Task: estimate the r²SCAN+rVV10 result for the reaction B-O-H* + InMe3 → B-O-InMe2* + CH4 (next cycle's ligand exchange; following O-H* + BCl3 → O-BCl2* + HCl and then O-BCl2* + H2O → O-BCl(OH)* + HCl and then O-BCl(OH)* + H2O → O-B(OH)2* + HCl; the grafted B is bonded to one O of the surface) on low-cristobalite SiO2(101) carrying 4.9 single (Q³) SiOH groups per 100 Å² (computational cell spanning 1.63 nm^2) (remark: not checked against measurements; other bonds change too).
Answer: reaction energy (from the separated reactants to the separated products) -1.68 eV, reaction energy (from the separated reactants to the adsorbed products, before desorption) -1.77 eV and desorption energy of the gaseous product 0.09 eV

Q: What does optB88-vdW//rev-vdW-DF2 give for the reaction CHCHCHCCCH* → CHCHCHCC* + CH* on Si-terminated hexagonal MoSi2(10-11) (remark: not checked against measurements)?
A: The reaction energy (each species adsorbed separately) is -0.17 eV.

Q: What does r²SCAN+rVV10//rev-vdW-DF2 give for the surface step Al(CH3)Cl* → AlCl* + CH3* on aluminum/copper-terminated η2-CuAl(001), cell axes b < c < a (remark: this method puts whole depositions too far uphill)?
A: The reaction energy (each species adsorbed separately) is 0.19 eV.

Task: estimate the PBE0-D3(BJ) on r²SCAN+rVV10 geometries result for the reaction W-O + NH3 → W-NH2 + H-O of one molecule with one W-O bond in amorphous WO3 (at one 1.7 Å bond picked as typical, with the attacked W bonded to 5 O, and the leaving O to 1 W) (remark: the same calculation in r2SCAN+rVV10 missed its lab check on reaction energies; a learned potential made the glass; its cells are open ones, with large voids; the search is unsure in glasses with a metal; the attacked bond doesn't fully break).
Answer: reaction energy (from the free gas and the empty glass, negative if favourable) -0.23 eV

Task: estimate the r²SCAN+rVV10//rev-vdW-DF2 result for the elementary step Al(CH3)F2* + * → AlF2* + CH3* on Al-terminated Ni2Al3(10-11) (remark: this method puts whole depositions too far uphill).
Answer: reaction energy (each species adsorbed separately) 0.49 eV

Task: estimate the r²SCAN on r²SCAN+rVV10 geometries result for the reaction Si-N + CH3OH → Si-OCH3 + H-N of one molecule with one Si-N bond in amorphous Si2N2O (at one 1.72 Å bond picked for a low transition state, with the attacked Si bonded to 1 O and 3 N, and the leaving N to 3 Si at angles of 87° and 122° to the bond) (remark: the same calculation in r2SCAN+rVV10 missed its lab check on reaction energies; a learned potential made the glass; the attacked bond doesn't fully break).
Answer: reaction energy (from the free gas and the empty glass, negative if favourable) 0.71 eV

Task: estimate the r²SCAN+rVV10//rev-vdW-DF2 result for the elementary step SiBrCH3* + * → CH3* + SiBr* on Si-terminated Mo5Si3(110) (remark: not checked against measurements).
Answer: reaction energy (each species adsorbed separately) 0.27 eV

Q: What does optB88-vdW//rev-vdW-DF2 give for the loss of one Cl atom from adsorbed RhCl2 to the Rh(100) surface, leaving RhCl* and Cl* (remark: this method puts whole depositions too far uphill)?
A: The reaction energy (each species adsorbed separately) is -0.16 eV.

Task: estimate the ωB97M-V//r²SCAN+rVV10 result for the ligand transfer F* + TiCl4 → Cl* + TiFCl3, which hands Cl to the added Zn atom (originally bonded to 5 F) on ZnF2(110) with one added ZnF2 unit (1.65 nm² cell) (remark: not checked against measurements; the product has a lower form).
Answer: reaction energy (from the separated reactants to the separated products) -0.32 eV and desorption energy of the gaseous product 0.97 eV

Q: What does HSE06-D3(BJ)//r²SCAN+rVV10 give for the etch step (*Si)2(*SiH)SiH + F2(g) → (*Si)2SiHF + *SiHF (F2 breaking the Si-Si dimer bond; biaxially strained by -2%) on Si(100)-2×1 with the dangling bond of every dimer atom saturated by one H (lateral cell size: 1.14 nm²) (remark: not checked against measurements)?
A: The reaction energy (from the separated reactants to the product, at the best site found) is -7.69 eV.

Task: estimate the r²SCAN on r²SCAN+rVV10 geometries result for the reaction Si-O + H2S → Si-SH + H-O of one molecule with one Si-O bond in Si30C10O55H30 supercell representing OSG (SiCOH) with 1 terminal methyl per 3 Si (for one representative 1.62 Å Si–O bond, attacked Si coordinated by 4 O, leaving O by 2 Si, Si–O–Si angle 137°) (remark: the same calculation in r2SCAN+rVV10 missed its lab check on reaction energies; the glass is a bond-switching model; the attacked bond doesn't fully break).
Answer: reaction energy (from the free gas and the empty glass, negative if favourable) 1.77 eV

Task: estimate the RPBE//r²SCAN+rVV10 result for the etch step *OH + *OH → *O + H2O(g) (H2O forming from OH and a neighbouring OH; once the site has reacted with 2 HF) on β-Ga2O3(010) surface without terminating groups (lateral cell size: 1.37 nm²) (remark: not checked against measurements; other bonds change too; the initial surface may have a lower form; the surface is metastable, as it has a lower form).
Answer: reaction energy (to the separated products, at the best site found) 2.24 eV

Q: What does PBE0-D3(BJ) on r²SCAN+rVV10 geometries give for the reaction C=C + NH3 → C(NH2)-CH of one molecule with one C=C bond in a-C:H (36 at.% H, C96H54) (at one 1.35 Å bond picked as typical, with the attacked C bonded to 3 C, and the double bond's other C to 1 H and 2 C at angles of 120° and 124° to the bond) (remark: the same calculation in r2SCAN+rVV10 missed its lab check on reaction energies; the glass is a bond-switching model)?
A: The reaction energy (from the free gas and the empty glass, negative if favourable) is 0.65 eV.

Q: What does r²SCAN+rVV10//rev-vdW-DF2 give for the bond-scission step SiI2N(C(CH3)(NCH3))(CH3)* -> SiIN(C(CH3)(NCH3))(CH3)* + I* on Ni/Si-terminated NiSi(010) in the b < a < c axis setting (remark: not checked against measurements)?
A: The reaction energy (each species adsorbed separately) is -0.64 eV.

Task: estimate the r²SCAN+rVV10 result for the reaction Hf-O + NH3 → Hf-NH2 + H-O of one molecule with one Hf-O bond in HfAl2O5 glass (at one 1.95 Å bond selected for a low transition-state energy, attacked Hf coordinated by 6 O, leaving O by 1 Al and 1 Hf, Hf–O–Al angle 161°) (remark: this method missed its lab check on reaction energies; a learned potential made the glass; other bonds change too; the search is unsure in glasses with a metal; the attacked bond doesn't fully break; includes a lasting rearrangement of the glass).
Answer: reaction energy (from the free gas and the empty glass, negative if favourable) 0.17 eV

Task: estimate the optB88-vdW//rev-vdW-DF2 result for the reaction Co(acac)2* → Co(CH3C(O)CHC(CH2)O)(acac)* + H* on Al/Co-terminated CoAl(110) (acac: acetylacetonate) (remark: this method puts whole depositions too far uphill; the program warned about an electronic state).
Answer: reaction energy (each species adsorbed separately) -0.28 eV

Task: estimate the r²SCAN+rVV10//rev-vdW-DF2 result for CCCC(C)O* → CCCCC* + O* on Al/Cu-terminated θ-CuAl2(101) (remark: not checked against measurements; the surface itself rearranges).
Answer: reaction energy (each species adsorbed separately) -0.97 eV

Q: What does ωB97M-V//r²SCAN+rVV10 give for the ligand transfer O* + COF2 → O-COF* + F*, which hands F to a top Y atom (originally bonded to 5 O) on bare bixbyite Y2O3(111) (1.94 nm² cell) (remark: not checked against measurements; a halogen has also taken the site of a surface O; the ligand ends on another atom)?
A: The reaction energy (from the separated reactants to the product, at the best site found) is -4.28 eV.

Q: What does r²SCAN+rVV10 give for the ligand transfer F* + SiBr4 → Br* + SiFBr3, which hands Br to a top Al atom (originally bonded to 3 O and 3 F) on fluorinated alpha-Al2O3(0001), 15.3 F/nm² (in-plane supercell area: 1.37 nm2) (remark: not checked against measurements; a surface atom is also pulled from its site)?
A: The reaction energy (from the separated reactants to the adsorbed products, before desorption) is 1.92 eV.

Task: estimate the RPBE//rev-vdW-DF2 result for SiHCH3* → CH3* + SiH* on the Si-terminated HfSi(210) surface (b < c < a) (remark: not checked against measurements).
Answer: reaction energy (each species adsorbed separately) 1.13 eV

Q: What does r²SCAN+rVV10//rev-vdW-DF2 give for the reaction CH3* → CH2* + H* on Si-terminated IrSi(011) (axes b < a < c) precovered with 8.9 CH3 per nm² (periodic surface cell of 1.57 square nanometres) (remark: not checked against measurements; the layer has a lower arrangement that the search missed)?
A: The reaction energy (each species adsorbed separately) is -0.60 eV.

Q: What does ωB97M-V//r²SCAN+rVV10 give for the ligand transfer F* + BCl3 → Cl* + BFCl2, which hands Cl to a top In atom (originally bonded to 6 F; already with 2 Cl in place of as many F) on InF3(01-12) facet (in-plane supercell area: 1.17 nm2) (remark: not checked against measurements; a state may be metastable)?
A: The reaction energy (from the separated reactants to the separated products, in the surface's lowest form found) is -0.57 eV.

Task: estimate the RPBE//r²SCAN+rVV10 result for the reaction I* + H* → HI(g) (recombinative desorption) at the two atoms of one dimer (Ge-I and Ge-H) on silicon (001)-2x1 passivated with chlorine except at the sites involved (computational cell spanning 2.36 nm^2) (remark: not checked against measurements).
Answer: reaction energy (to the separated products) 1.51 eV, reaction energy (to the adsorbed products, before desorption) 1.36 eV and desorption energy of the gaseous product 0.15 eV

Q: What does HSE06-D3(BJ)//r²SCAN+rVV10 give for the etch step (*As)(*Br)InBr2 → the surface without it + InBr3(g) (InBr3 leaving; once the site has reacted with 3 Br2) on InAs(110) at zero adsorbate coverage (in-plane supercell area: 1.57 nm2) (remark: not checked against measurements)?
A: The reaction energy (to the separated products) is 1.67 eV.